thallium vanadium sulfide TlV2S4 in No. 44 | r²SCAN | distance between the nearest vanadium and sulfur atoms 2.36 Å | distance between the nearest thallium and sulfur atoms 3.14 Å
potassium calcium neptunium oxide K3CaNp2O9 in No. 164 | r²SCAN | distance between the nearest neptunium and oxygen atoms 1.96 Å | distance between the nearest calcium and oxygen atoms 2.31 Å | distance between the nearest potassium and oxygen atoms 2.99 Å
Mg3Pd2Ga in P4/mmm | r²SCAN | distance between the nearest magnesium and palladium atoms 2.71 Å | distance between the nearest magnesium and gallium atoms 2.88 Å
Bi2 Ce1 Cu2 O4 S2 in No. 139 | r²SCAN | distance between the nearest bismuth and oxygen atoms 2.29 Å | distance between the nearest cerium and oxygen atoms 2.38 Å | distance between the nearest copper and sulfur atoms 2.38 Å